Simulation summary

interstitial H in amorphous In-Ga-O with an In/Ga atomic ratio of 2/1, 180-atom sample no. 5 by HSE06 (relaxed in HSE06) + transition-state theory with r2SCAN prefactors (remark: a learned potential made the glass; the activation energy is too high, to judge by measurements) => log10 of the defect's diffusivity in cm²/s (charge +1, at 100 °C) -17.7, log10 of the defect's diffusivity in cm²/s (charge +1, at 200 °C) -14.3, log10 of the defect's diffusivity in cm²/s (charge +1, at 300 °C) -12.0, log10 of the defect's diffusivity in cm²/s (charge +1, at 400 °C) -10.5
oxygen vacancy in amorphous mixed Ga–Zn oxide, metal ratio Ga:Zn = 1:1, 162-atom sample no. 1 by DD-PBE0 + transition-state theory with r2SCAN prefactors (remark: a learned potential made the glass; not checked against measurements) => log10 of the defect's diffusivity in cm²/s (at 100 °C, Fermi level at the conduction band minimum, with trapping at charge 0) -41.1, log10 of the defect's diffusivity in cm²/s (at 200 °C, Fermi level at the conduction band minimum, with trapping at charge 0) -32.7, log10 of the defect's diffusivity in cm²/s (at 300 °C, Fermi level at the conduction band minimum, with trapping at charge 0) -27.1, log10 of the defect's diffusivity in cm²/s (at 400 °C, Fermi level at the conduction band minimum, with trapping at charge 0) -23.1
interstitial H in amorphous In-Ga oxide (In:Ga = 3:1), 180-atom sample no. 4 by DD-PBE0 + transition-state theory with r2SCAN prefactors (remark: a learned potential made the glass; the activation energy is too high, to judge by measurements) => log10 of the defect's diffusivity in cm²/s (charge +1, at 100 °C) -15.3, log10 of the defect's diffusivity in cm²/s (charge +1, at 200 °C) -12.6, log10 of the defect's diffusivity in cm²/s (charge +1, at 300 °C) -10.7, log10 of the defect's diffusivity in cm²/s (charge +1, at 400 °C) -9.4
missing oxygen atom in amorphous In-Ga-Zn oxide with In, Ga and Zn in the atomic ratio 1:1:2, 162-atom sample no. 6 by HSE06 (relaxed in HSE06) + transition-state theory with r2SCAN prefactors (remark: a learned potential made the glass; not checked against measurements) => log10 of the defect's diffusivity in cm²/s (charge +2, at 100 °C) -16.0, log10 of the defect's diffusivity in cm²/s (charge +2, at 200 °C) -13.0, log10 of the defect's diffusivity in cm²/s (charge +2, at 300 °C) -11.0, log10 of the defect's diffusivity in cm²/s (charge +2, at 400 °C) -9.6
interstitial H in amorphous In-Zn-O with an In/Zn atomic ratio of 1/2, 156-atom sample no. 5 by HSE06 + transition-state theory with r2SCAN prefactors (remark: a learned potential made the glass; the activation energy is too high, to judge by measurements) => log10 of the defect's diffusivity in cm²/s (charge +1, at 100 °C) -18.3, log10 of the defect's diffusivity in cm²/s (charge +1, at 200 °C) -14.5, log10 of the defect's diffusivity in cm²/s (charge +1, at 300 °C) -12.1, log10 of the defect's diffusivity in cm²/s (charge +1, at 400 °C) -10.4
interstitial H in amorphous In-Zn-O with an In/Zn atomic ratio of 2/1, mean over samples by HSE06 (relaxed in HSE06) + transition-state theory with r2SCAN prefactors (remark: a learned potential made the glass; the activation energy is too high, to judge by measurements) => log10 of the defect's diffusivity in cm²/s (charge +1, at 100 °C) -18.8, log10 of the defect's diffusivity in cm²/s (charge +1, at 200 °C) -15.1, log10 of the defect's diffusivity in cm²/s (charge +1, at 300 °C) -12.7, log10 of the defect's diffusivity in cm²/s (charge +1, at 400 °C) -11.0
interstitial H in amorphous In-Ga-O with an In/Ga atomic ratio of 1/1, mean over samples by r2SCAN + transition-state theory (remark: a learned potential made the glass; the activation energy is too high, to judge by measurements) => log10 of the defect's diffusivity in cm²/s (charge +1, at 100 °C) -19.5, log10 of the defect's diffusivity in cm²/s (charge +1, at 200 °C) -15.7, log10 of the defect's diffusivity in cm²/s (charge +1, at 300 °C) -13.1, log10 of the defect's diffusivity in cm²/s (charge +1, at 400 °C) -11.4
oxygen vacancy in amorphous mixed Ga–Zn oxide, metal ratio Ga:Zn = 1:2, mean over samples by DD-PBE0 + transition-state theory with r2SCAN prefactors (remark: a learned potential made the glass; not checked against measurements) => log10 of the defect's diffusivity in cm²/s (at 100 °C, Fermi level at the conduction band minimum, with trapping at charge 0) -38.1, log10 of the defect's diffusivity in cm²/s (at 200 °C, Fermi level at the conduction band minimum, with trapping at charge 0) -30.0, log10 of the defect's diffusivity in cm²/s (at 300 °C, Fermi level at the conduction band minimum, with trapping at charge 0) -24.8, log10 of the defect's diffusivity in cm²/s (at 400 °C, Fermi level at the conduction band minimum, with trapping at charge 0) -21.1
interstitial H in amorphous In-Ga-Zn oxide (In:Ga:Zn = 2:1:2), 161-atom sample no. 1 by DD-PBE0 + transition-state theory with r2SCAN prefactors (remark: a learned potential made the glass; the activation energy is too high, to judge by measurements) => log10 of the defect's diffusivity in cm²/s (charge +1, at 100 °C) -16.2, log10 of the defect's diffusivity in cm²/s (charge +1, at 200 °C) -12.9, log10 of the defect's diffusivity in cm²/s (charge +1, at 300 °C) -10.8, log10 of the defect's diffusivity in cm²/s (charge +1, at 400 °C) -9.4
missing oxygen atom in amorphous In-Ga-Zn oxide with In, Ga and Zn in the atomic ratio 1:4:1, 174-atom sample no. 1 by DD-PBE0 + transition-state theory with r2SCAN prefactors (remark: a learned potential made the glass; not checked against measurements; corrected for the glass's own relaxation; a lower path may be missing) => log10 of the defect's diffusivity in cm²/s (at 100 °C, Fermi level at the conduction band minimum, with trapping at charge 0) -36.9, log10 of the defect's diffusivity in cm²/s (at 200 °C, Fermi level at the conduction band minimum, with trapping at charge 0) -29.6, log10 of the defect's diffusivity in cm²/s (at 300 °C, Fermi level at the conduction band minimum, with trapping at charge 0) -24.8, log10 of the defect's diffusivity in cm²/s (at 400 °C, Fermi level at the conduction band minimum, with trapping at charge 0) -21.5
interstitial H in amorphous Ga-Zn-O with an Ga/Zn atomic ratio of 1/5, mean over samples by HISS + transition-state theory with r2SCAN prefactors (remark: a learned potential made the glass; the activation energy is too high, to judge by measurements) => log10 of the defect's diffusivity in cm²/s (charge +1, at 100 °C) -19.3, log10 of the defect's diffusivity in cm²/s (charge +1, at 200 °C) -15.4, log10 of the defect's diffusivity in cm²/s (charge +1, at 300 °C) -12.9, log10 of the defect's diffusivity in cm²/s (charge +1, at 400 °C) -11.2
interstitial H in amorphous In-Zn-O with an In/Zn atomic ratio of 1/5, 150-atom sample no. 3 by HSE06 (relaxed in HSE06) + transition-state theory with r2SCAN prefactors (remark: a learned potential made the glass; the activation energy is too high, to judge by measurements) => log10 of the defect's diffusivity in cm²/s (charge +1, at 100 °C) -16.7, log10 of the defect's diffusivity in cm²/s (charge +1, at 200 °C) -13.3, log10 of the defect's diffusivity in cm²/s (charge +1, at 300 °C) -11.2, log10 of the defect's diffusivity in cm²/s (charge +1, at 400 °C) -9.8
missing oxygen atom in amorphous In-Ga-Zn oxide with In, Ga and Zn in the atomic ratio 4:2:3, 168-atom sample no. 2 by HSE06 (relaxed in HSE06) + transition-state theory with r2SCAN prefactors (remark: a learned potential made the glass; not checked against measurements) => log10 of the defect's diffusivity in cm²/s (at 100 °C, Fermi level at the conduction band minimum, with trapping at charge 0) -16.9, log10 of the defect's diffusivity in cm²/s (at 200 °C, Fermi level at the conduction band minimum, with trapping at charge 0) -13.6, log10 of the defect's diffusivity in cm²/s (at 300 °C, Fermi level at the conduction band minimum, with trapping at charge 0) -11.4, log10 of the defect's diffusivity in cm²/s (at 400 °C, Fermi level at the conduction band minimum, with trapping at charge 0) -9.8
hydrogen interstitial (H_i) in a-InGaZnO₄ quenched at a rate of 270 K/ps, mean over samples by r2SCAN + transition-state theory (remark: a learned potential made the glass; the activation energy is too high, to judge by measurements) => log10 of the defect's diffusivity in cm²/s (charge +1, at 100 °C) -18.8, log10 of the defect's diffusivity in cm²/s (charge +1, at 200 °C) -15.1, log10 of the defect's diffusivity in cm²/s (charge +1, at 300 °C) -12.8, log10 of the defect's diffusivity in cm²/s (charge +1, at 400 °C) -11.1
an O vacancy in amorphous In-Ga-Zn oxide (In:Ga:Zn = 3:1:2), 168-atom sample no. 1 by r2SCAN + transition-state theory (remark: a learned potential made the glass; not checked against measurements; corrected for the glass's own relaxation) => log10 of the defect's diffusivity in cm²/s (charge +2, at 100 °C) -20.7, log10 of the defect's diffusivity in cm²/s (charge +2, at 200 °C) -16.4, log10 of the defect's diffusivity in cm²/s (charge +2, at 300 °C) -13.7, log10 of the defect's diffusivity in cm²/s (charge +2, at 400 °C) -11.7
oxygen vacancy in amorphous mixed In–Zn oxide, metal ratio In:Zn = 1:3, 153-atom sample no. 4 by HSE06 + transition-state theory with r2SCAN prefactors (remark: a learned potential made the glass; not checked against measurements) => log10 of the defect's diffusivity in cm²/s (charge +2, at 100 °C) -18.0, log10 of the defect's diffusivity in cm²/s (charge +2, at 200 °C) -14.8, log10 of the defect's diffusivity in cm²/s (charge +2, at 300 °C) -12.8, log10 of the defect's diffusivity in cm²/s (charge +2, at 400 °C) -11.4